Calculations on Sr2Ir2Ga2B [C2/m, no. 12] with DFT-r2SCAN yield an average interband ε₂ between 800 and 2500 nm of 19. With r²SCAN+U+rVV10, we obtain for CH10Cl3MnNO2 [P21/c] a volume of 10.9 Å³ per atom. With r²SCAN shifted to the HSE06 gap, we obtain for KZnP3O9 [R3, no. 146] a no(589 nm) of 1.54 and a n (E ∥ c, λ = 589 nm) of 1.52. Calculations on Ti5Ta5P6 [Amm2] with DFT-r2SCAN yield an E_f of -0.98 eV per atom.